Simulation summary

According to RPBE//rev-vdW-DF2, the reaction Al(CH3CH(CH2)CH3)2(Me-amd)* → Al(CH3CH(CH2)CH3)2* + Me-amd* on Al-terminated NiAl(100) (Me-amd: N,N'-dimethylacetamidinate) (remark: this method puts whole depositions too far uphill) has a surface reaction energy ΔE, each adsorbate in its own cell of -0.53 eV.
According to r²SCAN+rVV10, a threefold-coordinated Ga atom with one dangling bond and three N neighbours, near the interface between SiO2 and the polar faces of GaN (0.7 Å into the GaN from interface 1, the Ga face, (0001), of GaN against SiO2, total charge 0, reaction: among the atoms of Ga-H + H′2, a step that breaks Ga-O, Ga-H and H-H and forms Ga-H and H-H) (remark: one path at one site in one model; a more direct path may be much lower; the products have a lower arrangement; not checked against measurements) has an E_TS − E_FS of 0.24 eV.
At the rev-vdW-DF2//r²SCAN+rVV10 level, the reaction Ca* + F* + SiH4(g) → CaH* + SiH3F(g) at a top Ca atom (originally bonded to 7 F) on CaF2(111) (1.52 nm² cell) (remark: not checked against measurements) shows a ΔE of ligand uptake of 1.36 eV.
At the B2GP-PLYP-D3(BJ)//ωB97X-D3(BJ) level, the gas-phase dissociative ionization e⁻ + MnCp(C2Me2)(CO) → MnCp(CO) + MeC≡CMe⁺ + 2 e⁻ (C2Me2: 2-butyne) (remark: not checked against measurements; a ground state's spin is unsure; spin-contaminated) shows a 0 K thermochemical limit for the reaction of 10.69 eV.
According to optB86b-vdW on r²SCAN geometries, Mg diffusing by the vacancy mechanism in PtAl2 (Fm-3m) (substituting for Al, as a complex with a vacant Al site) (remark: not checked against measurements) has a binding energy of the solute–vacancy pair (positive values mean binding) of 0.07 eV.
According to r²SCAN+rVV10, a surface S atom (bonded to H and Ge, and to Al of the adsorbate; 0.2 Å below the adsorbate-free surface's top heavy atom) beside the adsorbed product of the step S-H* + AlMe3 → S-AlMe2* + CH4 on Ge(100)-(2×1) with every dimer capped by one SH and one H, the SH groups aligned on one side of the row (θ = 0.78 nm⁻²) (remark: the product may have lower forms) has an interatomic distance between bonded S and H atoms of 1.35 Å, an interatomic distance between bonded S and Ge atoms of 2.32 Å and a S–Al bond length to the adsorbate of 2.50 Å.
At the DFT (PBEsol) level, the step along [010] on the (100) surface of Pt (Fm-3m) (unreconstructed, one layer high, from the vicinal (301) surface with terraces 5.9 Å wide, for the Pt atom with 11 neighbours within 3.32 Å) shows an outward relaxation perpendicular to the vicinal surface relative to the bulk-terminated position of 0.09 Å, a mean signed deviation of bond lengths from their bulk values of -0.1 % and an occupied d-band center relative to the Fermi level of -3.18 eV.
According to r²SCAN-D4//ωB97X-D3(BJ), the gas-phase ion-pair formation e⁻ + MgH(NiPr2) → Mg(NiPr2)⁺ (rearranged) + H⁻ + e⁻ (remark: not checked against measurements) has a 0 K thermochemical limit for the reaction of 8.70 eV.